Computed values

bare α-Al2O3 (0001) substrate, surface Al atom (bonded to 3 O, and to C of the adsorbate; 0.5 Å above the adsorbate-free surface's top heavy atom) beside reacted ZrCp(NMe2)3 (split into C6H18N3Zr (on Al and O) and C5H5 (on Al)), coverage 0.73 × 10¹⁴ cm⁻²; r²SCAN ΔSCF on r²SCAN+rVV10 geometries (remark: its lab check passed, but had no case like this; other products may be lower); ΔBE(Al 2p3/2) vs. the substrate peak -1.25 eV; initial-state Al 2p3/2 chemical shift referenced to the substrate signal -1.23 eV; final-state relaxation term in BE(Al 2p3/2) − BE(substrate Al 2p3/2) -0.02 eV
bare (10-10) face of AlN, surface Al atom (bonded to 3 N, and to Cl of the adsorbate; level with the adsorbate-free surface's top heavy atom; Al-N 1.78 to 1.90 Å, Al-adsorbate Cl 2.36 Å; one of 2 alike) beside intact adsorbed HfCl4, coverage 1.08 × 10¹⁴ cm⁻²; PBEsol ΔSCF on r²SCAN+rVV10 geometries (remark: its lab check passed, but had no case like this); ΔBE(Al 2p3/2) vs. the substrate peak 0.51 eV
bare (110) face of NiAl, surface Al atom (bonded to 6 Ni and 4 Al, and to C of the adsorbate; 0.1 Å below the adsorbate-free surface's top heavy atom; one of 2 alike) beside intact adsorbed C2H2, coverage 1.08 × 10¹⁴ cm⁻²; r²SCAN ΔSCF on r²SCAN+rVV10 geometries (remark: its lab check passed, but had no case like this); ΔBE(Al 2p3/2) vs. the substrate peak -0.08 eV; initial-state Al 2p3/2 chemical shift referenced to the substrate signal -0.03 eV; final-state relaxation term in BE(Al 2p3/2) − BE(substrate Al 2p3/2) -0.05 eV